| compound | space group | case | theory | remark | result |
|---|---|---|---|---|---|
| Cu$_3$Al | Pmmn | vacancy-C pair ($\mathrm{V_{Cu}}$–$\mathrm{C_{i}}$), Cu vacancy at Wyckoff 2b, a < b | DFT-r2SCAN | not checked against measurements; a lower pair with a displaced host atom isn't counted | defect formation energy relative to the lowest-energy C site at the Cu-rich limit where a native defect becomes spontaneous 0.91 eV; defect formation energy relative to the lowest-energy C site at the Al-rich limit where a native defect becomes spontaneous 0.72 eV; formation energy relative to the most stable C site, at the midpoint of the chemical potential range 0.82 eV |
| Al3Y | P63/mmc | interstitial C next to a vacancy of Y | DFT-r2SCAN | not checked against measurements; probably only metastable against splitting into two defects | defect formation energy relative to the lowest-energy C site at the Al-rich limit where a native defect becomes spontaneous 1.13 eV; defect formation energy relative to the lowest-energy C site at the Y-rich limit where a native defect becomes spontaneous 4.67 eV; formation energy relative to the most stable C site, at the midpoint of the chemical potential range 2.90 eV |